First-principles data

When substitutional Si on the Ga site in Ta$_{4}$GaC$_{3}$ (P6$_{3}$/mmc) (16.7% Si) is calculated with DFT-r2SCAN, the a is 3.140 Å, the c-axis lattice parameter is 23.69 Å, the average distance from the dopant site to its 12 nearest neighbors is 2.953 Å and the atomic volume change ΔΩ/Ω$_{0}$ is -0.308 %. When a neutral Ge antisite on the Ir site (site 1 of 3) in Sr$_{2}$Ir$_{4}$InGe$_{3}$ (P$\bar{4}$m2) (30-atom cell, from the pure elements) is calculated with DFT-HSE06 (remark: doubtful: it includes the strain energy of another functional's geometry), the formation energy E$_{f}$ is 2.09 eV. When substitutional As on the Fe site in tetrataenite (NiFe) (1 in 16) is calculated with DFT-r2SCAN, the electronic density of states near the Fermi level (within about 0.4 eV) is 0.586 states/eV per atom, the spin polarisation near the Fermi level is -51.86 %, the net μ$_{spin}$ per cell is 53.9 μ_B and the largest local spin magnetic moment μ$_{spin}$ is 2.994 μ_B. We ran DFT-r2SCAN on ZnAl$_{5}$ (P2/m) and found that its a is 3.973 Å, its lattice parameter b is 4.022 Å, its c-axis lattice parameter is 6.218 Å, its theoretical density is 3.532 g/cm3, its mean nearest-neighbour (NN) spacing is 2.788 Å and its average distance between Zn and its 12 nearest neighbours is 2.808 Å.